Relaxed structures from a DFT study of Na on Zn's site at the perfect screw dislocation in ZnTe (F-43m)

They can include metastable forms and reference structures, such as a clean host or a free molecule. Learned potentials proposed many of the starting structures, and made any amorphous part.

The defect in the dipole's cell (NaTe288Zn287, charge -1), relaxed in r2SCAN:
576
Lattice="22.9788 -21.1906 2.1604 22.2197 21.1906 -2.162 0 0 17.2967" pbc="T T T"
Zn 32.446 11.059 -1.009
Te 14.887 10.104 -0.9
Zn 29.932 7.573 -0.757
Te 29.931 10.217 -0.777
Zn 17.392 10.976 -0.713
Te 17.386 13.616 -0.724
Zn 27.394 14.596 -0.661
Te 19.934 6.576 -0.564
Te 27.443 6.668 -0.561
Te 22.414 10.137 -0.602
Zn 24.906 11.046 -0.62
Te 24.9 13.696 -0.581
Zn 19.874 14.522 -0.588
Zn 22.423 7.489 -0.519
Te 19.856 17.164 -0.452
Zn 19.962 3.93 -0.367
Zn 27.462 4.024 -0.379
Zn 22.33 18.082 -0.393
Te 24.987 3.102 -0.288
Te 22.241 20.725 -0.115
Te 22.622 -0.468 0.065
Zn 17.656 0.38 0.062
Zn 25.082 0.466 0.056
Te 15.211 -0.55 0.157
Te 29.971 -0.427 0.181
Zn 22.708 -3.111 0.34
Te 6.108 3.158 0.338
Te 27.732 -3.945 0.444
Zn 15.231 -3.167 0.563
Zn 30.25 -3.086 0.555
Zn 38.745 3.905 0.555
Zn 8.556 4.107 0.636
Te 32.826 -7.468 0.84
Te 8.596 6.73 0.759
Te 35.311 -3.9 0.944
Te 36.26 3.126 0.885
Zn 12.744 -6.663 0.971
Te 12.741 -4.03 0.975
Zn 33.731 7.514 1.025
Te 11.115 10.16 1.008
Zn 35.333 -6.548 1.057
Zn 11.128 7.511 1.12
Te 33.711 10.168 1.113
Zn 13.624 11.032 1.213
Te 10.221 -7.48 1.258
Te 13.689 2.952 1.411
Te 16.163 6.542 1.437
Te 31.196 6.741 1.398
Zn 28.67 11.089 1.41
Zn 16.124 14.505 1.423
Zn 7.662 -3.081 1.546
Zn 37.836 -3.066 1.507
Te 18.654 10.091 1.467
Te 26.174 10.186 1.535
Te 28.67 13.739 1.474
Zn 16.175 3.879 1.636
Zn 31.168 4.117 1.556
Zn 18.66 7.443 1.57
Zn 26.18 7.538 1.601
Zn 21.147 10.999 1.553
Te 21.142 13.647 1.571
Zn 23.63 14.557 1.595
Te 5.152 -3.94 1.662
Te 23.692 6.626 1.657
Te 23.606 17.206 1.743
Te 21.244 3.057 1.834
Te 28.716 3.155 1.814
Zn 23.72 3.981 1.848
Te 37.934 -0.494 1.976
Te 7.425 -0.41 1.964
Zn 40.335 0.371 2.108
Zn 2.473 0.47 2.065
Zn 13.82 0.321 2.216
Zn 21.37 0.422 2.197
Te 18.913 -0.508 2.25
Te 26.323 -0.426 2.266
Zn 28.761 0.54 2.292
Zn 24.075 -17.209 2.448
Zn 9.686 0.699 2.441
Te 21.609 -18.138 2.463
Te 23.976 -3.981 2.527
Zn 18.968 -3.149 2.54
Zn 4.837 4.043 2.514
Te 24.061 -14.563 2.635
Zn 26.463 -3.071 2.57
Te 40.103 3.01 2.614
Zn 19.039 -13.733 2.721
Zn 26.542 -13.644 2.693
Te 26.548 -10.997 2.749
Zn 21.524 -10.183 2.727
Te 21.517 -7.535 2.696
Zn 24.004 -6.628 2.679
Te 16.492 -4.059 2.717
Te 19.036 -11.083 2.808
Te 29.048 -7.444 2.798
Zn 16.503 -6.697 2.83
Te 31.575 -3.907 2.774
Te 9.868 3.26 2.827
Te 16.554 -14.617 2.867
Zn 29.042 -10.09 2.876
Te 34.279 -0.445 2.871
Zn 14.01 -10.199 3.04
Zn 31.561 -6.563 2.957
Te 14.003 -7.555 3.099
Zn 34.116 -3.045 3.135
Zn 35.064 4.062 3.06
Zn 11.5 -3.083 3.169
Te 34.98 6.688 3.174
Te 36.589 -7.513 3.267
Te 12.393 6.59 3.338
Zn 32.448 11.06 3.321
Te 11.644 -0.49 3.442
Te 14.884 10.105 3.412
Zn 8.96 -6.573 3.466
Zn 12.441 3.938 3.458
Te 8.971 -3.914 3.636
Zn 14.906 7.456 3.552
Zn 29.929 7.587 3.586
Te 29.93 10.226 3.555
Zn 17.391 10.968 3.608
Te 17.39 13.608 3.594
Te 39.095 -4.06 3.669
Te 32.491 3.296 3.685
Te 22.415 10.137 3.722
Zn 24.907 11.045 3.705
Te 24.9 13.695 3.744
Zn 19.878 14.513 3.736
Zn 27.395 14.594 3.666
Te 19.934 6.576 3.759
Te 27.44 6.677 3.769
Zn 22.423 7.49 3.806
Zn 41.566 -3.151 3.884
Zn 3.869 -3.074 3.865
Zn 32.334 0.722 3.947
Te 17.483 3.007 3.865
Te 19.864 17.154 3.872
Zn 22.337 18.076 3.931
Te 24.984 3.106 4.04
Zn 19.962 3.93 3.958
Zn 27.454 4.036 3.961
Zn 36.528 0.321 4.108
Te 41.577 -0.517 4.231
Te 3.735 -0.427 4.19
Zn 6.168 0.542 4.183
Te 22.272 20.718 4.232
Zn 44.008 0.426 4.264
Te 22.621 -0.465 4.393
Zn 17.655 0.381 4.387
Zn 25.078 0.471 4.391
Te 15.211 -0.549 4.481
Te 30.071 -0.395 4.48
Te 25.355 -18.085 4.585
Zn 20.339 -17.251 4.671
Te 20.232 -4.022 4.714
Zn 22.711 -3.107 4.666
Te 6.108 3.157 4.662
Zn 22.797 -13.692 4.812
Te 27.758 -3.929 4.765
Zn 38.768 3.866 4.829
Te 20.317 -14.601 4.856
Te 27.814 -14.509 4.857
Te 22.794 -11.043 4.884
Zn 25.282 -10.133 4.903
Te 25.28 -7.484 4.854
Zn 20.255 -6.668 4.857
Zn 27.776 -6.581 4.933
Zn 15.23 -3.166 4.888
Zn 30.276 -3.067 4.872
Zn 17.774 -10.211 4.988
Te 17.767 -7.566 4.982
Zn 8.556 4.105 4.959
Zn 15.295 -13.725 5.067
Zn 30.298 -13.601 5.056
Te 30.309 -10.963 5.063
Te 36.287 2.949 5.064
Te 8.594 6.727 5.082
Te 15.274 -11.075 5.174
Te 32.824 -7.478 5.164
Zn 32.827 -10.125 5.287
Zn 12.744 -6.661 5.298
Te 12.74 -4.029 5.3
Te 11.114 10.152 5.332
Zn 35.347 -6.633 5.41
Te 35.343 -4.002 5.351
Zn 11.126 7.505 5.444
Zn 33.715 7.539 5.384
Te 33.706 10.182 5.456
Zn 13.631 10.995 5.545
Te 10.221 -7.478 5.585
Te 13.688 2.951 5.735
Te 31.194 6.723 5.729
Zn 28.67 11.087 5.745
Zn 16.128 14.487 5.739
Zn 37.841 -3.151 5.814
Te 16.16 6.542 5.758
Te 18.653 10.086 5.789
Te 28.669 13.737 5.802
Zn 7.662 -3.082 5.872
Zn 31.178 4.091 5.878
Zn 18.658 7.438 5.894
Zn 26.177 7.54 5.932
Te 26.172 10.187 5.863
Zn 21.145 10.996 5.877
Te 21.142 13.643 5.898
Zn 23.63 14.553 5.921
Te 5.152 -3.942 5.987
Zn 16.173 3.879 5.959
Te 23.689 6.627 5.984
Te 28.72 3.153 6.139
Te 23.606 17.202 6.071
Te 37.821 -0.542 6.249
Te 21.241 3.058 6.16
Zn 23.718 3.983 6.177
Te 7.421 -0.411 6.291
Zn 40.263 0.376 6.383
Zn 2.496 0.471 6.4
Zn 13.818 0.321 6.54
Zn 21.367 0.424 6.524
Te 18.911 -0.507 6.575
Te 26.354 -0.424 6.579
Zn 28.806 0.534 6.595
Te 21.629 -18.13 6.791
Zn 24.092 -17.202 6.777
Te 23.984 -3.979 6.849
Zn 9.683 0.697 6.767
Zn 4.841 4.042 6.841
Zn 18.966 -3.149 6.864
Zn 26.474 -3.07 6.89
Te 40.08 2.999 6.929
Te 24.068 -14.557 6.962
Zn 19.032 -13.751 7.043
Zn 26.548 -13.64 7.019
Te 21.518 -7.538 7.02
Zn 24.007 -6.628 7.001
Te 16.491 -4.058 7.042
Te 19.031 -11.096 7.132
Te 26.55 -10.995 7.074
Zn 21.521 -10.188 7.051
Te 29.049 -7.445 7.123
Te 31.573 -3.913 7.101
Te 16.542 -14.653 7.182
Zn 29.044 -10.09 7.201
Zn 16.502 -6.697 7.157
Te 34.229 -0.465 7.193
Te 9.866 3.257 7.152
Zn 31.564 -6.567 7.281
Zn 35.059 3.914 7.346
Zn 14.01 -10.197 7.371
Te 14.002 -7.554 7.427
Zn 11.5 -3.084 7.495
Zn 34.11 -3.057 7.486
Te 34.989 6.577 7.461
Te 36.602 -7.556 7.611
Te 12.392 6.585 7.663
Te 14.887 10.091 7.747
Zn 32.44 11.061 7.66
Zn 8.96 -6.575 7.794
Te 11.642 -0.491 7.767
Zn 12.439 3.934 7.783
Zn 14.906 7.444 7.881
Zn 29.933 7.56 7.923
Te 29.929 10.207 7.885
Zn 17.392 10.96 7.931
Te 17.39 13.599 7.914
Te 39.105 -4.071 7.984
Te 8.97 -3.916 7.962
Te 32.486 3.239 8.012
Te 22.411 10.136 8.048
Zn 24.903 11.045 8.032
Zn 27.392 14.596 7.99
Te 19.93 6.577 8.085
Te 27.439 6.669 8.096
Zn 22.419 7.489 8.131
Te 24.898 13.694 8.07
Zn 19.875 14.512 8.06
Zn 41.576 -3.156 8.203
Zn 3.868 -3.077 8.191
Te 17.48 3.007 8.189
Te 19.858 17.155 8.197
Zn 19.958 3.931 8.283
Zn 27.459 4.028 8.292
Zn 22.331 18.076 8.255
Zn 32.338 0.665 8.383
Te 24.986 3.101 8.362
Te 41.526 -0.518 8.515
Te 3.739 -0.431 8.527
Zn 36.409 0.33 8.465
Zn 6.17 0.54 8.514
Zn 43.972 0.418 8.573
Te 22.235 20.717 8.552
Te 22.629 -0.467 8.711
Zn 17.652 0.381 8.711
Zn 25.092 0.464 8.705
Te 15.208 -0.551 8.806
Te 30.047 -0.418 8.811
Te 25.36 -18.085 8.914
Zn 20.331 -17.266 8.99
Te 20.229 -4.028 9.036
Zn 22.707 -3.11 8.984
Te 6.106 3.154 8.99
Zn 22.789 -13.7 9.136
Te 27.751 -3.939 9.089
Te 20.307 -14.615 9.18
Te 27.814 -14.51 9.183
Te 22.787 -11.051 9.208
Zn 25.276 -10.14 9.228
Te 25.274 -7.492 9.178
Zn 20.25 -6.675 9.179
Zn 15.229 -3.168 9.214
Zn 30.271 -3.084 9.204
Zn 38.751 3.847 9.16
Zn 17.765 -10.227 9.311
Te 17.762 -7.579 9.305
Zn 27.77 -6.589 9.257
Zn 8.555 4.102 9.285
Zn 15.281 -13.761 9.385
Zn 30.298 -13.605 9.381
Te 30.306 -10.969 9.387
Te 36.274 2.927 9.41
Te 8.593 6.723 9.408
Te 15.266 -11.106 9.495
Te 32.818 -7.488 9.49
Zn 32.825 -10.134 9.611
Zn 12.742 -6.664 9.626
Te 12.739 -4.031 9.626
Zn 35.343 -6.664 9.739
Te 35.349 -4.038 9.672
Zn 33.723 7.474 9.682
Te 11.111 10.144 9.657
Zn 11.125 7.498 9.769
Te 33.708 10.134 9.767
Te 10.218 -7.48 9.915
Zn 13.627 10.988 9.875
Zn 37.84 -3.186 10.13
Te 13.687 2.951 10.061
Te 16.16 6.541 10.088
Te 31.203 6.668 10.058
Te 18.65 10.091 10.119
Zn 28.664 11.088 10.062
Te 28.667 13.738 10.125
Zn 16.127 14.466 10.062
Zn 7.661 -3.082 10.197
Zn 31.21 4.022 10.248
Zn 18.656 7.442 10.221
Te 26.169 10.184 10.187
Zn 21.143 10.998 10.203
Te 21.138 13.645 10.223
Zn 23.627 14.555 10.245
Te 5.152 -3.942 10.313
Zn 16.173 3.878 10.286
Te 23.686 6.624 10.307
Zn 26.173 7.536 10.256
Te 23.603 17.203 10.394
Te 37.826 -0.577 10.501
Te 21.241 3.055 10.482
Te 28.722 3.136 10.465
Zn 23.718 3.978 10.499
Te 7.426 -0.412 10.618
Zn 40.257 0.366 10.703
Zn 2.467 0.465 10.724
Zn 21.368 0.419 10.841
Te 18.91 -0.511 10.896
Te 26.345 -0.431 10.902
Zn 13.819 0.321 10.866
Zn 28.802 0.519 10.928
Te 21.615 -18.139 11.115
Zn 24.082 -17.21 11.1
Zn 9.687 0.698 11.094
Te 23.969 -3.988 11.169
Zn 18.965 -3.153 11.187
Zn 26.454 -3.076 11.205
Zn 4.831 4.036 11.165
Te 24.06 -14.565 11.285
Zn 26.541 -13.647 11.343
Te 21.509 -7.547 11.343
Zn 23.998 -6.636 11.323
Te 40.065 2.987 11.258
Zn 19.022 -13.763 11.368
Te 26.544 -11.002 11.398
Zn 21.512 -10.197 11.374
Te 29.043 -7.453 11.446
Te 16.49 -4.066 11.366
Te 31.569 -3.919 11.427
Te 34.188 -0.456 11.408
Te 16.532 -14.671 11.506
Te 19.023 -11.108 11.455
Zn 29.039 -10.098 11.525
Zn 16.498 -6.706 11.479
Te 9.868 3.259 11.478
Zn 31.556 -6.569 11.605
Zn 14.004 -10.217 11.692
Te 13.999 -7.571 11.749
Zn 34.972 3.891 11.749
Zn 11.499 -3.084 11.819
Zn 34.118 -3.038 11.772
Te 34.98 6.556 11.788
Te 36.596 -7.567 11.944
Te 12.392 6.588 11.99
Zn 32.445 11.05 11.965
Zn 8.956 -6.572 12.12
Te 11.644 -0.492 12.093
Zn 12.441 3.936 12.109
Te 14.885 10.098 12.079
Zn 14.906 7.45 12.21
Zn 29.928 7.569 12.219
Te 29.929 10.212 12.196
Te 39.103 -4.1 12.296
Te 8.97 -3.914 12.287
Zn 17.39 10.973 12.263
Te 17.383 13.613 12.253
Zn 27.391 14.596 12.313
Te 32.472 3.066 12.375
Te 19.931 6.576 12.409
Te 27.439 6.664 12.414
Te 22.411 10.137 12.372
Zn 24.902 11.046 12.355
Te 24.897 13.695 12.394
Zn 19.872 14.517 12.385
Zn 41.563 -3.155 12.529
Zn 3.865 -3.076 12.515
Te 17.481 3.005 12.514
Zn 22.42 7.489 12.455
Te 19.851 17.158 12.523
Zn 19.96 3.929 12.606
Zn 27.462 4.019 12.614
Zn 22.325 18.076 12.579
Zn 36.398 0.196 12.724
Te 24.985 3.099 12.685
Te 3.733 -0.43 12.843
Zn 6.166 0.54 12.834
Te 41.481 -0.525 12.855
Zn 43.931 0.408 12.903
Te 22.24 20.718 12.862
Te 22.618 -0.472 13.033
Zn 17.655 0.379 13.034
Zn 25.078 0.461 13.02
Te 15.211 -0.552 13.13
Te 30.044 -0.429 13.118
Zn 32.523 0.409 13.13
Te 25.347 -18.091 13.24
Zn 20.315 -17.276 13.317
Zn 22.705 -3.115 13.31
Te 6.106 3.155 13.312
Te 20.226 -4.033 13.361
Te 27.714 -3.96 13.404
Te 20.298 -14.624 13.505
Te 27.807 -14.517 13.507
Zn 22.78 -13.709 13.46
Te 22.778 -11.06 13.532
Te 25.26 -7.504 13.501
Zn 20.245 -6.68 13.504
Zn 15.23 -3.169 13.536
Zn 30.212 -3.077 13.495
Zn 38.735 3.844 13.501
Zn 17.759 -10.235 13.636
Zn 25.267 -10.15 13.551
Te 17.758 -7.586 13.629
Zn 27.754 -6.606 13.576
Zn 8.555 4.105 13.61
Zn 15.272 -13.778 13.713
Zn 30.293 -13.611 13.705
Te 30.301 -10.976 13.712
Te 36.278 2.889 13.746
Te 8.594 6.727 13.732
Te 15.261 -11.119 13.819
Te 32.806 -7.499 13.813
Zn 32.82 -10.142 13.934
Zn 12.742 -6.667 13.945
Te 12.74 -4.034 13.948
Te 35.332 -4.03 13.972
Zn 33.721 7.501 13.991
Te 11.113 10.155 13.983
Zn 35.323 -6.655 14.06
Zn 11.126 7.507 14.094
Te 33.709 10.154 14.084
Te 10.22 -7.488 14.231
Zn 13.625 11.013 14.202
Zn 37.851 -3.189 14.43
Te 13.689 2.951 14.385
Te 16.162 6.541 14.413
Te 31.196 6.709 14.355
Te 18.653 10.091 14.443
Zn 28.668 11.087 14.381
Te 28.668 13.737 14.446
Zn 16.123 14.513 14.4
Zn 7.66 -3.08 14.521
Zn 31.204 4.077 14.477
Zn 18.658 7.442 14.545
Te 26.172 10.184 14.508
Zn 21.145 11 14.527
Te 21.139 13.647 14.547
Te 5.151 -3.941 14.636
Zn 16.175 3.879 14.61
Te 23.69 6.624 14.63
Zn 26.178 7.536 14.574
Zn 23.627 14.557 14.569
Te 23.602 17.205 14.717
Te 37.696 -0.643 14.833
Te 21.242 3.055 14.806
Te 28.732 3.133 14.783
Zn 23.719 3.978 14.821
Te 7.424 -0.41 14.939
Zn 40.113 0.327 15.033
Zn 2.471 0.467 15.041
Te 18.912 -0.51 15.222
Te 26.32 -0.437 15.223
Zn 13.82 0.32 15.189
Zn 21.369 0.42 15.167
Zn 28.771 0.496 15.208
Te 21.595 -18.147 15.445
Zn 24.064 -17.219 15.427
Te 33.763 -0.459 15.391
Zn 9.686 0.699 15.415
Te 23.969 -3.99 15.497
Zn 18.966 -3.152 15.511
Zn 26.456 -3.08 15.534
Zn 4.834 4.041 15.488
Te 24.051 -14.573 15.609
Zn 23.996 -6.638 15.65
Te 40.031 2.973 15.604
Zn 19.018 -13.765 15.696
Zn 26.533 -13.657 15.667
Te 26.533 -11.013 15.722
Zn 21.51 -10.199 15.7
Te 21.508 -7.548 15.668
Te 16.491 -4.063 15.689
Te 31.467 -3.981 15.729
Te 16.53 -14.672 15.835
Te 19.022 -11.109 15.78
Zn 29.027 -10.116 15.85
Te 29.015 -7.476 15.77
Zn 16.5 -6.702 15.802
Te 9.868 3.26 15.801
Zn 31.527 -6.62 15.933
Zn 14.007 -10.209 16.012
Zn 33.941 -3.046 15.962
Zn 35.09 3.944 16.035
Te 14.001 -7.564 16.071
Zn 11.5 -3.084 16.141
Te 34.984 6.607 16.1
Te 36.595 -7.535 16.266
Te 12.393 6.59 16.313
Zn 8.959 -6.575 16.437
Te 11.643 -0.492 16.414
Zn 12.442 3.938 16.432
Zn 14.907 7.454 16.531
Te 8.971 -3.916 16.608
Te 39.083 -4.049 16.655
Te 32.474 3.305 16.667
Zn 3.865 -3.075 16.838
Te 17.483 3.006 16.838
Zn 41.557 -3.146 16.856
Zn 32.152 0.757 16.865
Te 41.493 -0.51 17.146
Te 3.733 -0.428 17.164
Zn 43.943 0.415 17.208
Zn 6.166 0.542 17.157
Na 35.938 0.282 17.255
Te 25.351 -18.088 17.559
Zn 20.282 -17.29 17.648
Te 20.229 -4.027 17.686
Te 20.295 -14.63 17.83
Te 27.813 -14.511 17.83
Zn 22.777 -13.711 17.784
Te 25.265 -7.498 17.828
Zn 20.25 -6.673 17.828
Te 22.78 -11.059 17.856
Zn 25.269 -10.146 17.876
Zn 27.759 -6.595 17.907
Zn 15.281 -13.751 18.038
Zn 30.298 -13.6 18.029
Te 30.311 -10.963 18.036
Zn 17.766 -10.222 17.959
Te 17.762 -7.575 17.953
Te 15.267 -11.095 18.142
Zn 32.831 -10.118 18.261
